Simulation summary

Hf3Fe4Al (space group R-3m, No. 166) was studied in PET-OMat-S (machine-learned potential) (remark: without LO-TO splitting), where its highest optical phonon frequency at Γ equals 285 cm^-1.

Mn2Co3Au3 (space group Pmmm, No. 47) (on the lattice of Mn2Pd3Au3) was studied in DFT-PBEsol, where its bulk modulus K equals 88 GPa.

CaGaF5 (space group C2/m, No. 12) was studied in DFT-HSE06, where its calculated band gap equals 8.4 eV.

Ga3Al3As4Sb2 (space group P3m1, No. 156) was studied in DFT-HSE06, where its calculated band gap equals 0.6 eV.

Within DFT-PBEsol, YbMn2Ga2 (space group I4/mmm) (remark: not the ground state) is found to have a mass density of 8.398 g/cc, an average nearest-neighbor distance of 2.568 Å, an a of 3.873 Å, a lattice parameter c of 11.13 Å and an average of the 5 shortest interatomic distances from the Ga site of 2.474 Å.

MoPt5Cu4 (space group P4/mmm) was studied in DFT-r2SCAN, where its electronic DOS in a window of about ±0.2 eV centered on the Fermi energy equals 0.696 states/eV per atom.

Within MACE-MPA-0 (machine-learned potential), ZrPd3Ge4 (space group Pm, No. 6) (remark: doubtful: it relaxed to a cell whose proportions differ from the given one's by over 8%) is found to have a volume per atom of 18 Å3/atom.

SrMoPO2 (space group P4/mmm, No. 123) was studied in DFT (LDA), where its electronic DOS in a window of about ±0.2 eV centered on the Fermi energy equals 0.329 states/eV per atom.

Within DFT-HSE06, K4Cd4As2BiSb (space group I4mm, No. 107) is found to have an a of 6.677 Å, a lattice parameter c of 16.44 Å, a mass density of 4.922 g/cc, an average nearest-neighbor distance of 3.096 Å, a distance from potassium to the closest atom in its first coordination shell of 3.513 Å and a largest K–ligand distance in the first coordination shell of 3.815 Å.

Pt2NiCuAl6 (space group Amm2, No. 38) was studied in DFT-r2SCAN, where its calculated band gap equals 0.0 eV.

Within DFT-HSE06, Mg3WN4 (space group C2/m, No. 12) (-0.5% biaxial strain in the (001) plane) is found to have a largest W–ligand distance in the first coordination shell of 1.889 Å and an out-of-plane strain ε⊥ for the (001) orientation of 0.468 %.

2H-YCuO2 was studied in GW (G₀W₀@r2SCAN), where its calculated band gap equals 3.6 eV. Experimentally, YCuO2 (phase not stated) has an optical gap of 3.5 eV.